Calculated properties

Compound	Symmetry	Case	Functional	Magnetic moment per atom [Bohr magnetons per atom]
monoclinic CrCaCl₅	C2/c, no. 15	keeping the CaTiCl₅ lattice	GGA-PBE	0.43